DFT results

PBE run on orthorhombic strontium zirconate (SrZrO3) [#62], (001)-oriented surface, 8.6 Å thick layer finished: VBM depth below vacuum = 5.44 eV
LDA run on monoclinic sodium azide (NaN3) [#12], (100)-oriented surface, 17.7 Å thick layer finished: computed VBM–CBM gap = 3.96 eV
LDA run on monoclinic GaIn4P5 [#8], neutral In-site vacancy (site 4 of 4), 30-atom supercell, referenced to the pure elements (remark: doubtful: it includes the strain energy of another functional's geometry) finished: E_form = 4.49 eV
HSE06 run on rhombohedral Al3BAs4 [#160], (11-20)-oriented surface, 9.6 Å thick layer finished: computed VBM–CBM gap = 1.17 eV
PBEsol run on monoclinic Zn2MgO3 [#8], In substituting for Zn (site 1 of 4), x_In = 12.5% finished: unit cell dimension a = 11.93 Å, b lattice parameter = 3.291 Å, lattice parameter c = 7.715 Å, mean dopant–neighbour distance over the 4 closest atoms = 2.103 Å, change in cell volume per atom = 3.632 %
PBE+D3 run on orthorhombic Sn3GeO8 [#71], neutral O-site vacancy (site 1 of 3), cell size N_atoms = 24 finished: computed maximum gap around the Fermi energy = 1.410 eV, computed HOMO-LUMO gap = 1.410 eV
revTPSS run on CdZnSnO4 [Imma], neutral Cd-on-Sn antisite, 28-atom cell (remark: doubtful: the moment doesn't fit the electron count, so bands are partly filled on this k-mesh) finished: net spin magnetisation per cell = 0.807 μ_B, largest atomic spin magnetic moment = 0.110 μ_B
PBEsol run on rhombohedral Cd4SSeTe2 [#160], (11-20)-oriented surface, 8.8 Å thick layer finished: E_surf = 0.25 J/m^2